Computed values

At the r2SCAN with HSE06 band edges level, v_Ca in Ca2BiO2(AsO4) (No. 36) shows a transition level above valence band (+2/+1) of 0.57 eV, a transition level below conduction band (+2/+1) of 3.96 eV, a transition level above valence band (-1/-2) of 1.43 eV and a transition level below conduction band (-1/-2) of 3.10 eV.